First-principles data

| Formula | System | Theory | Remark | Initial-state O 1s binding-energy shift (relative to its element's mean in the defect-free film) [eV] | Initial-state O 1s binding-energy shift (relative to the same atom without the defect) [eV] |
|---|---|---|---|---|---|
| low-density amorphous InGaZnO4 (4.75 g/cm³) | O atom (bonded to 2 In and 1 Ga; 3.37 Å from the defect) at an O vacancy holding one H (charge -1; as H on metal; the missing O was bonded to 2 In and 1 Zn; nearest metals In at 1.4 Å, In at 2.4 Å, Zn at 2.6 Å, Ga at 3.1 Å and In at 3.7 Å) | DFT-r2SCAN | not checked against measurements; a learned potential made the glass; metals trap two of the electrons, and in HSE06 such forms are almost never as stable as charge +1; without the cell's charged background, about 0.2 eV higher per unit of positive charge; with the core hole its sign may differ | 0.03 | -0.48 |